We ran DFT (r2SCAN) on Re migration by the vacancy mechanism in TiSi2 in Cmcm (on Ti's site, paired with a vacancy of Ti, axes a < c < b) and found that its Bader charge of Re (in the lowest state) is -0.45 e, its magnetic moment of Re (in the lowest state) is 0 μB, its relaxation volume (in the lowest state) is -8.9 Å³ and its shortest Re-Si distance (in the lowest state) is 2.57 Å.

We ran DFT (r2SCAN) on interstitial Re in amorphous W₂C (starting positions at the largest voids, after relaxation, mean over sites) (remark: a learned potential made the glass) and found that its Bader charge of Re (at rest) is 0.05 e, its Bader volume of Re (at rest) is 15.1 Å³, its magnetic moment of Re (at rest) is 0 μB and its distance from Re to its nearest atom (at rest) is 2.06 Å.